Computed values

Task: estimate the DFT-PBEsol result for VIrSi2 (Pmc21).
Answer: density of states within about 0.2 eV of the Fermi energy 0.498 states/eV per atom

Q: What does DFT-PBE give for a nanosheet of VSn2PtS8?
A: The density of states within about 0.2 eV of the Fermi energy is 0.260 states/eV per atom, the near-E_F spin polarization is 99.80 % and the maximum local spin moment is 0.919 Bohr magnetons.

Q: What does WC give for Ag (Im-3m)?
A: The density of states within about 0.2 eV of the Fermi energy is 0.280 states/eV per atom, the Fermi-surface average of v_F is 13.72 10⁵ m/s, the C11 is 108.9 GPa, the C12 is 119.6 GPa and the C44 is 65.22 GPa.

Q: What does DFT-PBE give for AgNi2Al (F-43m)?
A: The density of states within about 0.2 eV of the Fermi energy is 0.615 states/eV per atom and the Fermi-surface average of v_F is 5.344 10⁵ m/s.

Q: What does DFT-r2SCAN give for Si5C2Ge3 (I-4m2) (+2% equibiaxial strain in (001))?
A: The density of states within about 0.2 eV of the Fermi energy is 0.070 states/eV per atom.

Q: What does PBE+D3(BJ) give for Nb2S2SeTe (P3m1)?
A: The density of states within about 0.2 eV of the Fermi energy is 1.026 states/eV per atom.

Q: What does DFT (LDA) give for Ni3Au (Pm-3m)?
A: The density of states within about 0.2 eV of the Fermi energy is 1.726 states/eV per atom, the near-E_F spin polarization is -76.77 % and the maximum local spin moment is 0.459 Bohr magnetons.

Task: estimate the DFT-PBEsol result for a nanosheet of MoReS4 (in-plane strain: -1.6%, biaxial).
Answer: density of states within about 0.2 eV of the Fermi energy 0.499 states/eV per atom, strain energy 5.588 meV per atom and average in-plane stress σ_2D (+ tensile, − compressive) -2.215 N/m

Q: What does DFT-PBEsol give for HfPbCSn (P3m1) (at the lattice parameters of GePbCSn)?
A: The density of states within about 0.2 eV of the Fermi energy is 0.638 states/eV per atom.

Q: What does DFT-r2SCAN give for Au2In2Bi (P3m1)?
A: The density of states within about 0.2 eV of the Fermi energy is 0.402 states/eV per atom.

Q: What does DFT-r2SCAN give for W3Ru3P2 (Pm)?
A: The density of states within about 0.2 eV of the Fermi energy is 0.647 states/eV per atom.

Q: What does RPBE give for beta-tin Si?
A: The density of states within about 0.2 eV of the Fermi energy is 0.358 states/eV per atom and the Fermi-surface average of v_F is 12.50 10⁵ m/s.

Q: What does DFT-r2SCAN give for TiPtSi2 (Pmma)?
A: The density of states within about 0.2 eV of the Fermi energy is 0.455 states/eV per atom.

Task: estimate the DFT-PBE result for AuAg3In3Ga (Amm2) (-1% equibiaxial strain in (010)).
Answer: density of states within about 0.2 eV of the Fermi energy 0.327 states/eV per atom, strain energy 1.292 meV per atom and average of the two in-plane principal stresses (tension taken as positive) -0.813 GPa

Q: What does DFT-PBE give for RuNiSi4 (R-3m) (at the lattice parameters of RuIrSi4)?
A: The density of states within about 0.2 eV of the Fermi energy is 0.453 states/eV per atom.

Q: What does DFT (LDA) give for theta-CuGa2 ((001) plane strained biaxially by +4.5%, remaining dimensions unchanged)?
A: The density of states within about 0.2 eV of the Fermi energy is 0.311 states/eV per atom, the Fermi-surface average of v_F is 10.47 10⁵ m/s and the average of the two in-plane principal stresses (tension taken as positive) is 7.257 GPa.